DFT results

PBEsol on HSE06 geometries run on monoclinic gallium oxide, N-Ga pair (N_O–Ga_i), S = 1/2 center of charge +1 and roughly Cs symmetry, on the O site coordinated by 3 Ga at 1.87 Å on average (remark: this charge is never the stable one) finished: total spin population on the Ga atoms = 0.46 electrons, total spin population on the N atoms = 0.00 electrons, total spin population on the O atoms = 0.54 electrons
PBEsol on HSE06 geometries run on magnesium oxide [#225], Ga-Ti pair (Ga_Mg–Ti_Mg), defect charge 0, electron spin 1/2, point symmetry close to C_2v (remark: this charge is never the stable one) finished: total spin population on the Ga atoms = -0.02 electrons, total spin population on the Mg atoms = 0.03 electrons, total spin population on the O atoms = 0.09 electrons, total spin population on the Ti atoms = 0.89 electrons